First-principles data

At the r²SCAN level, Mo at the coincidence-site-lattice interface Cu(111)/bcc Ta(110) (most compressed Cu site substituted, 0.78 nm² of interface per solute atom, supercell of 14:10 surface unit cells, rotated 10.2°, strain on Ta 3.1% and -2.7%) (remark: not checked against measurements; an idealized interface, with no sites tried inside the Ta) shows a solute segregation energy, referenced to a substitutional site in bulk Cu (negative values favour segregation) of -0.15 eV.